| formula | case | theory | remark | result |
|---|---|---|---|---|
| hydroxylated monoclinic HfO₂(1̄11) surface with 2.3 terminal and 2.3 bridging OH groups per nm² | reaction O-H* + RuCp2 → O-Ru(C5H5)* + CpH (RuCp2 = bis(cyclopentadienyl)ruthenium), lateral cell area 1.31 nm², under 10 Pa of gas | transition-state theory on rev-vdW-DF2//r2SCAN+rVV10 | this method missed its lab check on sticking probabilities; the reference surface relaxed to a lower form | Arrhenius activation energy of the reaction from the adsorbed state at 250 °C 1.76 eV; log10 of the surface reaction rate constant relative to the adsorbed state, k in s⁻¹, T = 250 °C -4.9; log10(k_rev/s⁻¹) at 250 °C 9.7; log10 of the probability of reaction per gas-surface collision at 250 °C -16.0 |
| bare TiN(100) | tricarbonyl(cycloheptatriene)molybdenum adsorbed on a full inhibitor layer of trimethoxy(propyl)silane (bound by Si(nPr)(OMe)3 → SiC5H13O2* + CH3O*; 1.7 per nm²), 1.78 nm² cell | transition-state theory on rev-vdW-DF2//r2SCAN+rVV10 | not checked against measurements; with estimated vibrations | decadic logarithm of the molecular desorption rate constant in s⁻¹ at 150 °C 12.6 |
| amorphous SiO2 with 4.1 OH per nm² | reaction O-H* + RuCpEt(CO)2 → O-Ru(C5H5)(CO)2* + C2H6 (RuCpEt(CO)2 = dicarbonyl(cyclopentadienyl)(ethyl)ruthenium) at a full inhibitor layer of acetic acid (bound by AcOH + OH* → C2H3O2* + H2O; 3.4 per nm²), 1.45 nm² cell | HSE06-D3(BJ)//r2SCAN+rVV10 | not checked against measurements; a spectator ligand has slipped on or left its metal; one patch of a glass that a learned potential made; the slab has a lower form | reaction energy with the products still adsorbed, referenced to the separated reactants 0.73 eV |
| bare W(110) | reaction 2 SiC4H11O3* → SiC4H10O3* + C4H10 + SiH2O3* at a full inhibitor layer of butyltrihydroxysilane (bound by Si(nBu)(OH)3 → SiC4H11O3* + ½ H2; 5.4 per nm²), 1.48 nm² cell | transition-state theory on r2SCAN+rVV10 | this method missed its lab check on layers' densities and losses; other bonds change too; the products may lie far above their lowest places; with estimated vibrations | log10(k_rev/s⁻¹) at 250 °C -10.9 |
| bare Ru(0001) slab | HfCl4 adsorbed on a full inhibitor layer of butyltrihydroxysilane (bound by Si(nBu)(OH)3 → SiC4H11O3* + ½ H2; 5.1 per nm²), less one molecule per cell,, lateral cell area 1.57 nm², under 10 Pa of gas | transition-state theory on r2SCAN+rVV10 | not checked against measurements; it binds more strongly between the inhibitors; the reference layer relaxed to a lower form; with estimated vibrations | log₁₀ of the equilibrium fractional surface coverage of the undissociated molecule at 250 °C, reactions excluded -9.0 |